Computed values

compound & space group & method & average DOS within approximately ±0.4 eV of the Fermi level [states/eV per atom] \\
\hline
Sn4AsSeS2 & P2/m & r2SCAN+SOC & 0.345 \\